Simulation summary

Ti4S7O in P1 by DFT-PBEsol (remark: doubtful: the result may have an error that comes from the set-up or the analysis) → average first-shell bond length around the Ti site 2.254 Å